DFT results

[DFT (PBEsol)] tetragonal AuAlSnSe4 (I-4): orientationally averaged effective hole mass (harmonic average) = 0.169 mₑ, Voigt–Reuss–Hill shear modulus = 16.00 GPa, VRH Young's modulus = 41.50 GPa, elastic modulus C11 = 47.01 GPa, elastic modulus C12 = 22.45 GPa
[vdW-DF3-opt1] triclinic C6H10INPbS2 (P-1): orientationally averaged effective hole mass (harmonic average) = 2.164 mₑ
[BEEF-vdW] triclinic C13H17I2N5O2Pt (P-1) (remark: doubtful): orientationally averaged effective hole mass (harmonic average) = 4.069 mₑ
[mBJ] monoclinic InGeS3 (C2/m), at 0.5 GPa (remark: doubtful): orientationally averaged effective hole mass (harmonic average) = 1.109 mₑ
[r2SCAN meta-GGA] monoclinic Sr2PbB3P3O15 (C2), +2% uniaxial strain along [100] (remark: doubtful): orientationally averaged effective hole mass (harmonic average) = 1.652 mₑ
[r2SCAN meta-GGA] triclinic C10H8Br2Cl2P2Pt (P-1) (remark: doubtful): orientationally averaged effective hole mass (harmonic average) = 5.500 mₑ
[HSE06 hybrid DFT] tetragonal CsRbPdH4 (I-4m2) (remark: doubtful): orientationally averaged effective hole mass (harmonic average) = 8.173 mₑ
[DFT (PBEsol)] tetragonal AlGeTaO6 (P4_2nm), +1% uniaxial strain along [001]: orientationally averaged effective hole mass (harmonic average) = 1.597 mₑ, strain energy = 1.181 meV/atom, σ (uniaxial, tension positive) = 3.963 GPa
[r²SCAN+D4+SOC] hexachlorobenzene (C6Cl6) (remark: doubtful): orientationally averaged effective hole mass (harmonic average) = 3.477 mₑ
[DFT (PBEsol)] rhombohedral KBa2O6I (R-3) (remark: doubtful: the cell's symmetry or starting geometry may have kept it from a lower structure): orientationally averaged effective hole mass (harmonic average) = 2.276 mₑ
[r²SCAN+D3(BJ)] triclinic C6H4F8N2O6 (P-1) (remark: doubtful): orientationally averaged effective hole mass (harmonic average) = 5.759 mₑ
[rVV10] triclinic ordered Sn1.5Ge1.5Cl8 (P1), +4.5% uniaxial strain along [100], other dimensions held: orientationally averaged effective hole mass (harmonic average) = 1.378 mₑ, strain energy = 4.890 meV/atom, σ (uniaxial, tension positive) = 1.224 GPa
[LDA (VWN)] NaRbLa2O4 (P-6m2) (remark: doubtful): orientationally averaged effective hole mass (harmonic average) = 1.709 mₑ
[HSE06 hybrid DFT] tetragonal BaCaMnO4 (I4mm), +1.5% uniaxial strain along [001] (remark: doubtful): orientationally averaged effective hole mass (harmonic average) = 1.110 mₑ
[BEEF-vdW] orthorhombic Cs2ZnSi (Cmcm), -2% biaxial strain in the (001) plane: orientationally averaged effective hole mass (harmonic average) = 0.610 mₑ, strain energy = 2.557 meV/atom, average in-plane normal stress (+ tensile, − compressive) = -0.482 GPa
[DFT (PBEsol)] rhombohedral Na5H4F (R-3m), +0.5% biaxial strain in the (0001) plane: orientationally averaged effective hole mass (harmonic average) = 2.136 mₑ, strain energy = 0.064 meV/atom, average in-plane normal stress (+ tensile, − compressive) = 0.324 GPa